Simulation summary

Task: estimate the r2SCAN meta-GGA result for CrFeB2 in Pmc21.
Answer: formation energy -0.34 eV/atom

Task: estimate the r2SCAN meta-GGA result for Ir₄Zn in I4/m.
Answer: formation energy -0.07 eV/atom

Q: What does r2SCAN meta-GGA give for YNi2Ir3 in P6/mmm?
A: The formation energy is -0.44 eV/atom.

Task: estimate the r2SCAN meta-GGA result for HfZrAs in Pnma.
Answer: formation energy -0.97 eV/atom

Q: What does r2SCAN+rVV10 give for Rb₃TlAu₆Se₅ in P31m?
A: The formation energy is -0.54 eV/atom.

Q: What does r2SCAN meta-GGA give for AgPtF6 in C2/c?
A: The formation energy is -1.47 eV/atom.

Q: What does r2SCAN+rVV10 give for Cu₅Si₂Te₇ in C2?
A: The formation energy is -0.11 eV/atom.

Task: estimate the r2SCAN meta-GGA result for NdMoO4Cl in Pbam.
Answer: formation energy -2.72 eV/atom

Task: estimate the r2SCAN meta-GGA result for TlNpVO6 in C2.
Answer: formation energy -2.48 eV/atom

Q: What does r2SCAN meta-GGA give for Ni₁₃Ga₃Ge₆ in P3₁21?
A: The formation energy is -0.30 eV/atom.

Q: What does r2SCAN meta-GGA give for Nb₂VGe₂ in P4/mbm?
A: The formation energy is -0.43 eV/atom.

Q: What does r2SCAN+rVV10 give for C₂₆H₂₂Br₂N₂O₂ in P-1?
A: The formation energy is -0.11 eV/atom.

Q: What does r2SCAN+rVV10 give for PN₄H₈At in P4/nbm?
A: The formation energy is -0.44 eV/atom.

Q: What does r2SCAN meta-GGA give for Ca₂Ni₂Al in Immm?
A: The formation energy is -0.28 eV/atom.

Q: What does r2SCAN meta-GGA give for K2NaCrH6 in Fm-3m?
A: The formation energy is -0.31 eV/atom.

Q: What does r2SCAN meta-GGA give for Cu₂O in I4₁/amd?
A: The formation energy is -0.39 eV/atom.
Experiment gives Cu2O (cuprite, Pn-3m) a formation enthalpy of -168.6 kJ/mol (298 K).

Q: What does r2SCAN+U+rVV10 give for CsAgMn₂I₈ in R-3?
A: The formation energy is -0.68 eV/atom.

Q: What does r2SCAN meta-GGA give for Ti₆Al₂P in P-62m?
A: The formation energy is -0.61 eV/atom.

Task: estimate the r2SCAN meta-GGA result for CoPt in C2/m.
Answer: formation energy -0.08 eV/atom
As measured, CoPt (P4/mmm) has a formation enthalpy of -26.8 kJ/mol (ordered).

Q: What does r2SCAN meta-GGA give for MgNiAs in Pnma?
A: The formation energy is -0.50 eV/atom.

Task: estimate the r2SCAN meta-GGA result for Sr₂RhInN in P4/mmm.
Answer: formation energy -0.53 eV/atom

Q: What does r2SCAN+rVV10 give for CsKAsP₂ in Fmmm?
A: The formation energy is -0.57 eV/atom.

Task: estimate the r2SCAN meta-GGA result for Sc₃S₄ in C2/m.
Answer: formation energy -2.17 eV/atom

Q: What does r2SCAN meta-GGA give for La₄Ni₂Ru in I-42d?
A: The formation energy is -0.24 eV/atom.

Task: estimate the r2SCAN meta-GGA result for Ti₃Mn₄Si₄ in Immm.
Answer: formation energy -0.52 eV/atom

Task: estimate the r2SCAN+rVV10 result for C₇H₇IN₂O₃ in P-1.
Answer: formation energy -0.15 eV/atom

Task: estimate the r2SCAN+rVV10 result for TaRh₂Te₆ in C2/m.
Answer: formation energy -0.40 eV/atom

Task: estimate the r2SCAN meta-GGA result for BaZnPb in P6₃/mmc.
Answer: formation energy -0.56 eV/atom

Task: estimate the r2SCAN+rVV10 result for C₅H₆ClN₃ in P2₁/c.
Answer: formation energy -0.10 eV/atom

Q: What does r2SCAN+rVV10 give for Rb₂K₂ZnSb₂ in R-3m?
A: The formation energy is -0.53 eV/atom.

Q: What does r2SCAN meta-GGA give for Mg₃Te₄O₁₁ in P-1?
A: The formation energy is -1.72 eV/atom.

Task: estimate the r2SCAN+rVV10 result for C10H9ClN2O4 in P21.
Answer: formation energy -0.25 eV/atom